Crystal, Space group, Case, Theory, Remark, Solution enthalpy referenced to the pure solute element [eV]
Pd2Si, P-62m, Te at infinite dilution, r2SCAN, it replaces Si; with a chemical potential of -1.28 eV for the replaced atom, 0.05
cubic perovskite NbSrO3, Pm-3m, Pd at infinite dilution, r2SCAN, it replaces Sr; with a chemical potential of -1.44 eV for the replaced atom, 3.25
Ga2CoZr6, P-62m, P at infinite dilution, r2SCAN, it replaces Co; with a chemical potential of -0.64 eV for the replaced atom, -3.38
CuZrSiAs, P4/nmm, Bi at infinite dilution, r2SCAN, it replaces Si; with a chemical potential of 0.0 eV for the replaced atom, 1.76
orthorhombic SnAg3, -, Se at infinite dilution, r2SCAN, it replaces Sn; with a chemical potential of 0.0 eV for the replaced atom, 0.01
Ga5CoSc3, P-62m, Au at infinite dilution, r2SCAN, it replaces Co; with a chemical potential of -0.62 eV for the replaced atom, -1.61
WCo7, P-6m2, dilute Fe solute, r2SCAN, it replaces W; with a chemical potential of 0.0 eV for the replaced atom, -0.93
Ta2GaC MAX phase, P63/mmc, dilute V solute, r2SCAN, it replaces Ta; with a chemical potential of -0.74 eV for the replaced atom, -0.59
PdCaSi, P21/c, Cu at infinite dilution, r2SCAN, it replaces Pd; with a chemical potential of -1.19 eV for the replaced atom, 0.15
In8SbAs7, F-43m, dilute Co solute, r²SCAN+rVV10, it replaces In; with a chemical potential of -0.4 eV for the replaced atom, 1.19
Ir2BaSi2, P21/c, As at infinite dilution, r2SCAN, it replaces Si; with a chemical potential of -1.85 eV for the replaced atom, -1.35
B20 FeSi, -, Au at infinite dilution, r2SCAN, it replaces Fe; with a chemical potential of -0.26 eV for the replaced atom, 1.64